crystal, symmetry, functional, remark, result
CrAs2Se6, R3, DFT-HSE06, -, net magnetic moment μ 0.2 μB per atom
Mn2PbS6, #162, PBEsol+SOC, not the ground state, electronic DOS in a window of about ±0.2 eV centered on the Fermi energy 0.503 states/eV per atom; largest on-site spin moment 2.576 μB; max. abs. orbital moment on a single atom 0.003 μB